Calculations on the complex formed by Zr-site Sr and the O vacancy in monoclinic ZrO2 in P2_1/c (charge -1, spin 1/2, on the O site with 3 Zr at a mean 2.09 Å, about C1 symmetry, nucleus: Sr with 6 O at 2.29 to 2.53 Å, part of the defect, 3.78 Å from the atom with the most spin) with DD-PBE0 on HSE06 geometries yield a ⁸⁷Sr quadrupole coupling e²Qq/h of 94.5 MHz and a N↑ − N↓ in the atom's Voronoi cell of 0.149 electrons.
With HSE, we obtain for the complex formed by Hf-site Sr and Hf-site Sr in HfZrO4 in Pc (polar orthorhombic phase, Hf and Zr in alternate (001) planes, charge -1, spin 1/2, about C1 symmetry, nucleus: Sr with 8 O at 2.22 to 2.70 Å, part of the defect, 2.28 Å from the atom with the most spin) (remark: this charge is never the stable one; the sign means little, as η is near 1) a ⁸⁷Sr quadrupole coupling e²Qq/h of 50.8 MHz and an EFG asymmetry parameter η of 0.95.
Calculations on Ti-site Ag in tetragonal SrTiO3 in I4/mcm (charge -2, spin 1/2, about Ci symmetry, nucleus: Sr with 12 O at 2.54 to 3.13 Å, 3.41 Å from the atom with the most spin, mean of 4 alike) with r2SCAN on HSE06 geometries (remark: some of the distortion may be the host's own) yield a ⁸⁷Sr quadrupole coupling e²Qq/h of -18.5 MHz and a N↑ − N↓ in the atom's Voronoi cell of -0.001 electrons.